Within HSE06, a Cu2Ni3Co(0001) slab (P-3m1, No. 164) (6.1 Å film) (remark: doubtful) is found to have a vacuum work function of 5.14 eV.